Simulation summary

Calculations on ScZrAs (P4/nmm) with r2SCAN meta-GGA yield an unscreened plasma frequency of 3.58 eV, a root-mean-square Fermi velocity of 3.31 ×10⁵ m/s, a ρ$_{0}$ × λ of 13.6 ×10⁻¹⁶ Ω m², a lowest free-carrier plasma energy of 2.13 eV, a maximum plasma frequency of 4.12 eV and a ρ × λ (best axis) of 10.5 ×10⁻¹⁶ Ω m². Calculations on Cu3Zn(OH)6Cl2 (P-3m1) with r2SCAN+U+rVV10 yield an avg. spin mag. moment per Cu (own + induced) of 1 μ_B. Calculations on C5H4CuO4 (P41212) with HSE06 hybrid DFT yield a calculated smallest valence-to-conduction band separation at the same k-point of 4.12 eV. Calculations on W$_{2}$AgYO$_{8}$ (P2/c) with r2SCAN meta-GGA yield an electron effective mass m$_{e}$* along the b direction of 1.8 m_0, an electron m* at 3° relative to the c axis of 2.4 m_0 and a m$_{e}$* (3° from a*) of 4.9 m_0. With r2SCAN+SOC, we obtain for In$_{2}$Cs$_{4}$S$_{5}$ (P-1) a spin splitting of the valence band of 0.00 meV, a valence-band spin-splitting constant of 0.00 eV Å, a spin-splitting energy ΔE (CB) of 0.00 meV and a conduction band spin splitting parameter α$_{c}$ of 0.00 eV Å. With r2SCAN meta-GGA, we obtain for gamma-barium aluminum pentafluoride a barium 5p occupation number per atom of 5.9, a centroid of the occupied Ba 5p PDOS (E$_{VBM}$ = 0) of -8.47 eV, an aluminum 3p occupation number per atom of 0.5, a centroid of the occupied Al 3p PDOS (E$_{VBM}$ = 0) of -3.15 eV, a fluorine 2p occupation number per atom of 5.7 and a centroid of the occupied F 2p PDOS (E$_{VBM}$ = 0) of -1.59 eV. With r2SCAN meta-GGA, we obtain for HfZrSn (P-62m) a C11 of 202 GPa, a C12 of 82.1 GPa, a C13 of 89.1 GPa, a C33 of 146 GPa and a C44 of 70.5 GPa. Calculations on C$_{6}$H$_{16}$MgO$_{8}$ (P2$_{1}$/c) with r2SCAN+rVV10 yield an average net Bader charge per Mg atom of 1.78 e, an average net Bader charge per H atom of 0.33 e, an average net Bader charge per C atom of 0.57 e and an average net Bader charge per O atom of -1.31 e.